[HSE06] ordered GeSe0.75S0.25 (P-1), interstitial Co atom (Co_i), an ordered alloy: nearest-neighbor Co-S distance (charge state +2) = 2.30 Å, nearest-neighbor Co-Ge distance (charge state +1) = 2.33 Å, nearest-neighbor Co-S distance (charge state 0) = 2.26 Å, nearest-neighbor Co-S distance (charge state -1) = 2.23 Å